First-principles data

Q: What does HSE give for the (100) surface of K2NiF4-type Ca2SiO4 (I4/mmm) (7.1 Å film)?
A: The surface energy is 1.19 J/m2.

Task: estimate the r²SCAN result for Ga2Hf2W (No. 127).
Answer: formation energy -0.41 eV/atom

Q: What does r²SCAN give for substitutional Zr on the Ti site (ZrTi) (8-fold site) in OSi3Ti5 (No. 193) (with 5% zirconium)?
A: The lattice constant a is 7.433 Å, the lattice constant c is 5.165 Å, the mean distance from the doped site to its 8 nearest neighbours is 2.658 Å and the change in volume per atom is 1.529 %.

Task: estimate the HSE result for a neutral Zn-on-P antisite defect (ZnP) in AsCaPSrZn (No. 36) (30-atom supercell) (remark: doubtful: the result may have an error that comes from the set-up or the analysis).
Answer: largest spin moment on one atom 0.147 μB

Q: What does r²SCAN give for a (100) slab of CoFe2Ni2Pd (No. 12) (11.3 Å thick film)?
A: The surface energy is 2.08 J/m2.

Q: What does LDA give for the (100) surface of RhNiCu2 (I-4m2) (3.6 Å film)?
A: The density of states within about 0.2 eV of the Fermi level is 1.459 states/eV per atom, the spin polarisation near the Fermi level is -12.49 % and the largest spin moment on one atom is 0.190 μB.

Q: What does LDA give for Sn substituting for In (site 3 of 3) in In3AlP2Sb2 (Pm) (1 in 12) (remark: doubtful: it includes the strain energy of another functional's geometry)?
A: The substitution energy is 0.95 eV.

Task: estimate the GGA-PBEsol result for a (100) slab of AlTaY (No. 129) (10.1 Å thick film).
Answer: work function 3.55 eV

Task: estimate the HISS result for a (101) slab of AuRu2Sc3 (No. 123) (12.3 Å thick film).
Answer: work function 3.26 eV

Q: What does GGA-PBEsol give for substitutional Cu on the Ni site (CuNi) (next to 3 Fe and 9 Ni) in Co3Fe3Ni4 (No. 156) (with 6.25% copper)?
A: The lattice constant a is 2.462 Å, the lattice constant c is 20.21 Å, the mean distance from the doped site to its 12 nearest neighbours is 2.472 Å and the change in volume per atom is 0.209 %.

Task: estimate the HSE result for the (101) surface of SrLa3Zn2 (P4/mmm) (14.5 Å film).
Answer: density of states within about 0.2 eV of the Fermi level 0.844 states/eV per atom

Q: What does HSE give for Rh3Se8 (No. 148)?
A: The density of states within about 0.4 eV of the Fermi level is 0.247 states/eV per atom.

Q: What does GGA-PBEsol give for Hf substituting for Lu in KLi2LuSb2 (P-3m1) (1 in 4) (remark: doubtful: the moment doesn't fit the electron count, so bands are partly filled on this k-mesh)?
A: The net spin moment of the cell is 0.852 μB and the largest spin moment on one atom is 0.339 μB.

Q: What does r²SCAN give for Al8Cr4Yb (No. 139)?
A: The density of states within about 0.4 eV of the Fermi level is 0.710 states/eV per atom.

Q: What does GGA-PBEsol give for a (10-10) slab of Ga5IrSc3 (No. 189) (5.7 Å thick film)?
A: The surface energy is 1.65 J/m2.

Q: What does HSE give for Au2Ga2Y (No. 139)?
A: The density of states within about 0.2 eV of the Fermi level is 0.393 states/eV per atom.